With r2SCAN+rVV10, we obtain for Na3PO2S2 (space group C2) a magnetic moment of 0.0 μB/atom. Calculations on Ac2Zr3O9 (space group P-1) with r2SCAN yield a magnetic moment of 0.0 μB/atom. With r2SCAN+rVV10, we obtain for ordered TlBr0.75Cl0.25 (space group P4/mmm) a magnetic moment of 0.0 μB/atom. With r2SCAN, we obtain for the calcium nickel ruthenium boride Ca3Ni6RuB2 (space group R-3m) a magnetic moment of 0.0 μB/atom. With PBE, we obtain for β-palladium monohydride a magnetic moment of 0.0 μB/atom. Calculations on the lithium iron sulfide LiFeS2 (space group I-42d) with r2SCAN+rVV10 yield a magnetic moment of 0.0 μB/atom. With HSE06, we obtain for SrCaGe (space group Pnma) a magnetic moment of 0.0 μB/atom. Calculations on Sc2RhBr2 (space group P-3m1) with r2SCAN+rVV10 yield a magnetic moment of 0.1 μB/atom. With r2SCAN+rVV10, we obtain for BaCaSn (space group P4/nmm) a magnetic moment of 0.0 μB/atom. With r2SCAN, we obtain for the Y-In compound YIn2 (space group P63/mmc) a magnetic moment of 0.0 μB/atom. Calculations on B2Hf2HgTe (space group P3m1) with LDA yield a magnetic moment of 0.0 μB/atom. With r2SCAN, we obtain for KLuMo2O8 (potassium lutetium double molybdate) (space group P-3m1) a magnetic moment of 0.0 μB/atom. Calculations on Mg2PbP2 (space group P-3m1) with r2SCAN+rVV10 yield a magnetic moment of 0.0 μB/atom. With r2SCAN, we obtain for ZnO (zinc monoxide) a magnetic moment of 0.0 μB/atom. Experiment gives ZnO (P63mc) a saturation moment per atom of 0.0045 μB (298 K, defect-induced magnetism, 480 nm thick film, maximum versus thickness; bulk is diamagnetic, SQUID magnetometry). Calculations on the Pa-Au-Cd compound PaAu2Cd (space group Fm-3m) with r2SCAN (remark: the magnetic order is undecided) yield a magnetic moment of 0.0 μB/atom. With r2SCAN, we obtain for Ge2O7SrZn2 (space group C2/c) a magnetic moment of 0.0 μB/atom. Calculations on Cl2OPt2 (space group I41/amd) with r2SCAN+rVV10 yield a magnetic moment of 0.0 μB/atom. With r2SCAN, we obtain for the scandium vanadium boride ScVB4 (space group Immm) a magnetic moment of 0.0 μB/atom. With r2SCAN, we obtain for the hafnium zinc nitride Hf2ZnN (space group P63/mmc) a magnetic moment of 0.0 μB/atom. With r2SCAN, we obtain for the sodium calcium copper phosphide NaCaCu2P2 (space group P-3m1) a magnetic moment of 0.0 μB/atom. With r2SCAN, we obtain for Al2Ga3Sb4Si (space group P1) a magnetic moment of 0.0 μB/atom. Calculations on the thallium mercury fluoride Tl4Hg3F4 (space group Pmm2) with optB86b-vdW yield a magnetic moment of 0.0 μB/atom. Calculations on Hg3ZrSe2Cl6 (space group P21/c) with r2SCAN+rVV10 yield a magnetic moment of 0.0 μB/atom. Calculations on the Zr-Co compound Zr2Co (space group I4/mcm) with PBEsol yield a magnetic moment of 0.0 μB/atom. Calculations on the Y-Ir-Bi compound YIrBi (space group F-43m) with r2SCAN+rVV10 yield a magnetic moment of 0.0 μB/atom. Calculations on Tl2O3 (dithallium trioxide) (space group Pbcn) with r2SCAN yield a magnetic moment of 0.0 μB/atom. With r2SCAN, we obtain for the Ba-Mg-Al compound BaMg2Al2 (space group I4/mmm) a magnetic moment of 0.0 μB/atom. Calculations on LiMg2Au (space group Fm-3m) with r2SCAN yield a magnetic moment of 0.0 μB/atom. With r2SCAN+rVV10, we obtain for Ca2CuO3 (space group Immm) a magnetic moment of 0.0 μB/atom. With r2SCAN+rVV10, we obtain for CaLa3N3O (space group R3m) a magnetic moment of 0.0 μB/atom. Calculations on SnBrF3 (space group I4mm) with rev-vdW-DF2 yield a magnetic moment of 0.0 μB/atom. Calculations on GeMoSi (space group P4/nmm) with r2SCAN yield a magnetic moment of 0.0 μB/atom.